At the r2SCAN level, Sc2WCoOs4B2 (P2/m, monoclinic) shows a shear strain at maximum shear stress of 29 % and an ideal strength τ_max for (001)[100] shear of 17.0 GPa.
According to r2SCAN, Sc2Rh5AlB2 (P4/mbm, tetragonal) has a shear strain at maximum shear stress of 25 % and an ideal strength τ_max for (001)[100] shear of 17.6 GPa.
At the r2SCAN level, Mg2Hf3Ta2N8H2 (R-3m, rhombohedral) shows a shear strain at maximum shear stress of 4 % and an ideal strength τ_max for (001)[100] shear of 1.3 GPa.
According to r2SCAN, Mg3Hf5B8 (P-3m1, trigonal) has a shear strain at maximum shear stress of 5 % and an ideal strength τ_max for (001)[100] shear of 2.1 GPa.